DFT results

| Formula | Method | Remark | Result |
|---|---|---|---|
| CHCCHCH(C)O* dissociation into CHCCH* and CCHO* on Mo(111) | harmonic transition-state theory on rev-vdW-DF2 | this method missed its lab check on barriers | log10 kf(200 °C) in s⁻¹ 8.1; log10 kf(300 °C) in s⁻¹ 9.0; log10 kf(400 °C) in s⁻¹ 9.7; log10 of the reverse reaction rate per site in s⁻¹ at unit coverages and 300 °C 1.3 |
| elementary step Ru(CH2CHCHCH2)* + O* → Ru(CH2CHCHCH)* + OH* on Ru(10-11) | harmonic transition-state theory on RPBE//rev-vdW-DF2 | - | log10 of the forward rate coefficient in s⁻¹ per surface site at 200 °C, for unit coverages of the reactants -1.0; log10 of the forward rate coefficient in s⁻¹ per surface site at 300 °C, for unit coverages of the reactants 1.5; log10 of the forward rate coefficient in s⁻¹ per surface site at 400 °C, for unit coverages of the reactants 3.2; log10 of the reverse reaction rate per site in s⁻¹ at unit coverages and 300 °C 4.3 |